Within DFT-PBEsol, the (11-20) facet of rhombohedral IrKSe<sub>2</sub> in R-3m, rhombohedral (7.7 Å slab) is found to have a surface energy γ of 0.82 J m-2.

Within PET-OMat-S (machine-learned potential), the (010) facet of monoclinic In<sub>3</sub>ScSe<sub>6</sub>Y<sub>2</sub> in C2/m, monoclinic (6.0 Å slab) is found to have a surface energy γ of 0.62 J m-2.